Calculations on tetragonal LuVIr2Sb2 (I-42d) with HSE yield a theoretical electronic band gap of 1.50 eV.